r2SCAN gives the (100) BaYCoMnO5 surface (Pm, No. 6) (CoMnO3 termination above BaYO2 and, on the other side, BaYO2 termination above CoMnO3) a mean specific surface energy of 1.26 J/m2 and a mean tensile surface stress τ (in-plane average) of 2.6 N/m.
r2SCAN predicts that the (001) CaLaBiFeO6 surface (Pc, No. 7) (a half-occupied layer of O termination above O and, on the other side, a half-occupied layer of O termination above BiFe) has a mean specific surface energy of 0.96 J/m2 and a mean tensile surface stress τ (in-plane average) of 2.0 N/m.
r2SCAN predicts that the (011) TiW surface (Amm2, No. 38) (a half-occupied layer of Ti termination above Ti and 2 W and, on the other side, a half-occupied layer of Ti termination above TiW) has a mean specific surface energy of 2.71 J/m2 and a mean tensile surface stress τ (in-plane average) of 2.7 N/m.
r2SCAN predicts that the (103) ScRuSn surface (I4/mmm, No. 139) (Sc termination above Ru and, on the other side, Sn termination above Ru) has a mean specific surface energy of 1.63 J/m2 and a mean tensile surface stress τ (in-plane average) of 0.6 N/m.
r2SCAN predicts that the (10-11) NiGaV3Se8 surface (R3m, No. 160) (V termination above 3 Se and, on the other side, Ga termination above 4 Se) has a mean specific surface energy of 0.60 J/m2 and a mean tensile surface stress τ (in-plane average) of -0.2 N/m.
r2SCAN predicts that the (001) Y4PtGa3 surface (Imm2, No. 44) (Y termination above Ga) has a mean specific surface energy of 0.89 J/m2 and a mean tensile surface stress τ (in-plane average) of 0.8 N/m.
r2SCAN predicts that the (001) surface of CoMn4O8 (C2/m) (ending in 4 O over CoMn3 and, on the other side, ending in Mn over 4 O) has a mean specific surface energy of 0.89 J/m2 and a mean tensile surface stress τ (in-plane average) of 0.7 N/m.
r2SCAN gives the (11-20) TmRhSn surface (P-62m, No. 189) (2 Tm termination above Sn and, on the other side, Tm termination above 3 Rh) a mean specific surface energy of 1.49 J/m2 and a mean tensile surface stress τ (in-plane average) of 0.4 N/m.
r2SCAN predicts that the (111) ScCu4In surface (F-43m, No. 216) (In termination above Cu and, on the other side, 3 Cu termination above Sc) has a mean specific surface energy of 1.70 J/m2 and a mean tensile surface stress τ (in-plane average) of 1.5 N/m.
r2SCAN predicts that the (111) surface of YRu2Zn20 (Fd-3m) (ending in Y over 3 Zn and, on the other side, ending in 3 Zn over 3 Zn and 6 Zn) has a mean specific surface energy of 1.30 J/m2 and a mean tensile surface stress τ (in-plane average) of 0.7 N/m.
r2SCAN gives the (101) Sr2Cu2CoO2S2 surface (I4/mmm, No. 139) (a half-occupied layer of Sr termination above O and, on the other side, a half-occupied layer of Sr termination above Cu) a mean specific surface energy of 0.91 J/m2, an offset of the empty surface band minimum below the bulk CBM of 0.17 eV and a mean tensile surface stress τ (in-plane average) of 0.5 N/m.
r2SCAN predicts that the (11-2) KCu2H3Se2O10 surface (C2/m, No. 12) (a half-occupied layer of O termination above O (out of HO2), KSe (out of KCuHSe2O2), O (out of HO2), a half-occupied layer of O and Cu and, on the other side, a half-occupied layer of O termination above HO (out of HO2), CuHSeO2 (out of KCuHSe2O2), HO (out of HO2), a half-occupied layer of O and Cu) has a mean specific surface energy of 0.43 J/m2, an energy of occupied surface states above the valence band maximum of 0.21 eV and a mean tensile surface stress τ (in-plane average) of 0.0 N/m.
r2SCAN predicts that the (001) BaCa14Mg surface (Amm2, No. 38) (4 Ca termination above 4 Ca and BaCa2Mg and, on the other side, 4 Ca termination above BaCa2Mg) has a mean specific surface energy of 0.49 J/m2 and a mean tensile surface stress τ (in-plane average) of 0.0 N/m.
r2SCAN predicts that the (0001) Y10NiAl3 surface (P63/mmc, No. 194) (Y termination above 3 Y and, on the other side, 3 Y termination above Y3NiAl3) has a mean specific surface energy of 1.20 J/m2 and a mean tensile surface stress τ (in-plane average) of 1.3 N/m.
r2SCAN gives the (001) EuCo2As2 surface (I4/mmm, No. 139) (As termination above 2 Co and, on the other side, Eu termination above As) a mean specific surface energy of 1.01 J/m2 and a mean tensile surface stress τ (in-plane average) of 0.9 N/m.
r2SCAN gives the (100) Zr3Cu surface (P4/mmm, No. 123) (ZrCu termination above 2 Zr and, on the other side, 2 Zr termination above ZrCu) a mean specific surface energy of 1.92 J/m2 and a mean tensile surface stress τ (in-plane average) of 2.2 N/m.
r2SCAN+rVV10 gives the (30-1) ordered Cd0.5Zn0.5Te surface (Cm, No. 8) (CdZnTe2 termination above CdZnTe2) a mean specific surface energy of 0.41 J/m2 and a mean tensile surface stress τ (in-plane average) of 0.3 N/m.
r2SCAN gives the (110) δ-Ti3Hg surface (TiHg termination above 2 Ti and, on the other side, 2 Ti termination above TiHg) a mean specific surface energy of 1.99 J/m2 and a mean tensile surface stress τ (in-plane average) of 1.3 N/m.
r2SCAN predicts that the (111) B1 yttrium monoselenide surface (Y termination above Se and, on the other side, Se termination above Y) has a mean specific surface energy of 1.03 J/m2 and a mean tensile surface stress τ (in-plane average) of 0.7 N/m.
r2SCAN predicts that the (101) PrPd2Si2 surface (I4/mmm, No. 139) (Pd termination above Si and, on the other side, Pr termination above Pd) has a mean specific surface energy of 1.58 J/m2 and a mean tensile surface stress τ (in-plane average) of 1.1 N/m.
r2SCAN predicts that the (001) Ca2MgRh4Ge3 surface (P-4m2, No. 115) (a half-occupied layer of Ca termination above Ge and, on the other side, a half-occupied layer of Ca termination above Rh) has a mean specific surface energy of 1.33 J/m2 and a mean tensile surface stress τ (in-plane average) of 1.1 N/m.
r2SCAN gives the (221) surface of Cu3AsSeS3 (Cm) (ending in Cu3AsSeS3 over Cu3AsSeS3) a mean specific surface energy of 0.32 J/m2 and a mean tensile surface stress τ (in-plane average) of 0.4 N/m.
r2SCAN+rVV10 gives the (10-10) Cs2Mo3As3 surface (P-6m2, No. 187) (2 Cs termination above As and, on the other side, Cs termination above As) a mean specific surface energy of 0.46 J/m2 and a mean tensile surface stress τ (in-plane average) of 0.3 N/m.
r2SCAN gives the (10-11) CaPt5 surface (P6/mmm, No. 191) (Pt termination above Pt and CaPt2 and, on the other side, Pt termination above CaPt2) a mean specific surface energy of 1.80 J/m2 and a mean tensile surface stress τ (in-plane average) of 1.7 N/m.